First-principles data

Crystal, Symmetry, Case, Functional, Remark, Result
diamond cubic silicon, "Fd-3m, cubic", "Pt(Si)–C(i), charge +1, spin 1/2, about Cs symmetry, nucleus: Si with 1 C at 1.81 Å, 3 Si at 2.34 to 2.44 Å and 1 Pt at 2.45 Å, 1.81 Å from the atom with the most spin", HSE06 hybrid DFT, -, Voronoi spin population of the atom 0.011 electrons; l = 0 projected spin population in the atom's PAW sphere -0.004 electrons; l = 1 component of the spin population in the atom's PAW sphere -0.013 electrons; N_d↑ − N_d↓ in the atom's PAW sphere 0.014 electrons
baddeleyite-type hafnium oxide, -, "C(i), charge -1, spin 1/2, about C1 symmetry, nucleus: Hf with 7 O at 2.11 to 2.31 Å and 1 C at 2.17 Å, 2.17 Å from the atom with the most spin", PBEsol on HSE06 geometries, this charge is never the stable one, Voronoi spin population of the atom 0.028 electrons
4H-silicon carbide, "P6_3mc, hexagonal", "W(Si), 4H polytype, charge +1, spin 1/2, on the quasi-cubic site of Si, about Cs symmetry, nucleus: Si with 4 C at 1.87 to 1.90 Å, 3.09 Å from the atom with the most spin", PBEsol on HSE06 geometries, -, Voronoi spin population of the atom 0.024 electrons
cubic yttrium oxide, "Ia-3, cubic", "V(O), charge +1, spin 1/2, about C1 symmetry, nucleus: Y with 5 O at 2.16 to 2.29 Å, 3.71 Å from the atom with the most spin", HSE06 hybrid DFT, -, Voronoi spin population of the atom 0.127 electrons; l = 0 projected spin population in the atom's PAW sphere 0.005 electrons; l = 1 component of the spin population in the atom's PAW sphere 0.026 electrons; N_d↑ − N_d↓ in the atom's PAW sphere 0.028 electrons; atomic f spin population ρ_f (PAW sphere) 0.004 electrons
β-silicon nitride, "P6_3/m, hexagonal", "Fe(Si), charge -2, spin 2, about Cs symmetry, nucleus: Si with 4 N at 1.65 to 1.75 Å, 2.99 Å from the atom with the most spin", r2SCAN on HSE06 geometries, -, Voronoi spin population of the atom 0.009 electrons
α-quartz SiO2, P3221, "Fe on Si's site, charge -2, spin 2, about C2 symmetry, nucleus: Si with 4 O at 1.55 to 1.65 Å, 3.14 Å from the atom with the most spin, mean of 2 alike", PBEsol on HSE06 geometries, -, Voronoi spin population of the atom 0.012 electrons